Simulation summary

crystal  system  functional  remark  harmonic frequency ω [cm-1]
SiO$_2$ (amorphous, surface OH: 4.1 nm⁻²)  band of the C-C stretch of CH bonded to two C (mixed with the bend of CH bonded to two C; the 3rd highest in wavenumber of 4 such; one mode per cell) at the reacting site after the step O-H* + SiPh(OMe)3 → O-SiPh(OMe)2* + MeOH, simulation cell of 1.5 nm²  rev-vdW-DF2  such values missed their lab check in r2SCAN+rVV10; one small patch, and a learned potential made the glass; the product may have lower forms  1294